Compound  Symmetry  Functional  Remark  Result  observed
matlockite-type bismuth oxide bromide  -  r²SCAN+rVV10, harmonic  -  highest phonon at Γ with LO-TO splitting 526 cm⁻¹  -
rock-salt niobium monocarbide  -  optB88-vdW  the same as without the splitting, since it is a metal in optB88-vdW  highest phonon at Γ with LO-TO splitting 513 cm⁻¹  -
zero-dimensional perovskite Cs4PbBr6  R-3c  r²SCAN0  -  highest phonon at Γ with LO-TO splitting 128 cm⁻¹  -
rock-salt lead(II) telluride  -  DFT (PBE)  -  highest phonon at Γ with LO-TO splitting 107 cm⁻¹; LO phonon at Γ 107 cm⁻¹  zone-centre LO phonon 110 cm⁻¹
B2 cesium bromide  -  revPBE+D3  -  highest phonon at Γ with LO-TO splitting 105 cm⁻¹; LO phonon at Γ 105 cm⁻¹  zone-centre LO phonon 112 cm⁻¹ (infrared reflectivity oscillator fit)
rock-salt europium(II) telluride  -  PBE+D3  the same as without the splitting, since it is a metal in PBE+D3  highest phonon at Γ with LO-TO splitting 122 cm⁻¹  EuTe (phase not stated): zone-centre LO phonon 145 cm⁻¹ (1.8 K, resonant Raman scattering)
magnesium aluminum oxide spinel  -  B3LYP  -  highest phonon at Γ with LO-TO splitting 849 cm⁻¹  -
β-magnesium silicide  -  PBE0  -  highest phonon at Γ with LO-TO splitting 358 cm⁻¹; LO phonon at Γ 358 cm⁻¹  zone-centre LO phonon 350 cm⁻¹ (300 K, free-carrier Drude term subtracted, dispersive Fourier reflection spectroscopy)
gamma-copper iodide  F4̄3m  r²SCANh  -  highest phonon at Γ with LO-TO splitting 144 cm⁻¹; LO phonon at Γ 144 cm⁻¹  zone-centre LO phonon 18.6 meV
NdVO4  I41/amd  PBE+D3  -  highest phonon at Γ with LO-TO splitting 929 cm⁻¹  -
monoclinic potassium hexafluoroyttrate  -  revPBE+D3  -  highest phonon at Γ with LO-TO splitting 445 cm⁻¹  -
alpha-CsCl  Pm-3m  r²SCAN+D3  -  highest phonon at Γ with LO-TO splitting 162 cm⁻¹; LO phonon at Γ 162 cm⁻¹  zone-centre LO phonon 160 cm⁻¹ (CsCl type)
Ti₂AlC MAX phase  P6₃/mmc  r²SCAN+rVV10  the same as without the splitting, since it is a metal in r²SCAN+rVV10  highest phonon at Γ with LO-TO splitting 655 cm⁻¹  -
zinc-blende boron arsenide  -  DFT (r2SCAN)  -  highest phonon at Γ with LO-TO splitting 699 cm⁻¹; LO phonon at Γ 699 cm⁻¹  zone-centre LO phonon 714 cm⁻¹ (zinc blende, Raman scattering)
Ti₃GeC₂  P6₃/mmc  r²SCAN, harmonic  the same as without the splitting, since it is a metal in r²SCAN  highest phonon at Γ with LO-TO splitting 675 cm⁻¹  -
tetragonal bismuth chloride oxide  -  r²SCAN+rVV10  -  highest phonon at Γ with LO-TO splitting 542 cm⁻¹  -
1T-zirconium(IV) sulfide  P3̄m1  r²SCAN+rVV10, harmonic  -  highest phonon at Γ with LO-TO splitting 350 cm⁻¹  -
ilmenite-type cobalt(II) titanate  -  PBE+U  -  highest phonon at Γ with LO-TO splitting 718 cm⁻¹  -
diamond cubic silicon  Fd3̄m  SCAN  the same as without the splitting, since it has no polar mode  highest phonon at Γ with LO-TO splitting 523 cm⁻¹  zone-centre LO phonon 64 meV (298 K)
ZnMn₂O₄ (zinc manganite)  I4₁/amd  hybrid DFT (HSE06)  -  highest phonon at Γ with LO-TO splitting 741 cm⁻¹  -
BaMnO₃ (barium manganite)  P6₃mc  r²SCAN+U  with HSE06's ε∞  highest phonon at Γ with LO-TO splitting 690 cm⁻¹  -
calcite-type FeBO3  R-3c  DFT (LDA)  the same as without the splitting, since it is a metal in LDA  highest phonon at Γ with LO-TO splitting 1239 cm⁻¹  -
KLuW2O8  C2/c  BLYP  -  highest phonon at Γ with LO-TO splitting 891 cm⁻¹  -
TiS₃ (titanium trisulfide)  P2₁/m  r²SCAN+D3  -  highest phonon at Γ with LO-TO splitting 573 cm⁻¹  -
normal spinel ZFO  -  revPBE  -  highest phonon at Γ with LO-TO splitting 582 cm⁻¹  -
perovskite KMgF3  Pm-3m  hybrid DFT (HSE06)  -  highest phonon at Γ with LO-TO splitting 545 cm⁻¹  -
rutile-type manganese difluoride  -  DFT (r2SCAN)  with HSE06's ε∞  highest phonon at Γ with LO-TO splitting 506 cm⁻¹  -
hcp zinc  -  r²SCAN+rVV10  the same as without the splitting, since it has no polar mode  highest phonon at Γ with LO-TO splitting 163 cm⁻¹  -
rock-salt MgS  Fm-3m  RPBE  -  highest phonon at Γ with LO-TO splitting 382 cm⁻¹; LO phonon at Γ 382 cm⁻¹  zone-centre LO phonon 430 cm⁻¹ (NaCl type)
Nb₂AlC MAX phase  P6₃/mmc  optB88-vdW  the same as without the splitting, since it is a metal in optB88-vdW  highest phonon at Γ with LO-TO splitting 624 cm⁻¹  -
rock-salt KBr  Fm-3m  PBE+D3  -  highest phonon at Γ with LO-TO splitting 163 cm⁻¹; LO phonon at Γ 163 cm⁻¹  zone-centre LO phonon 163 cm⁻¹ (at 77 or 295 K)
rock-salt calcium sulphide  Fm3̄m  DFT (r2SCAN)  -  highest phonon at Γ with LO-TO splitting 349 cm⁻¹; LO phonon at Γ 349 cm⁻¹  zone-centre LO phonon 342 cm⁻¹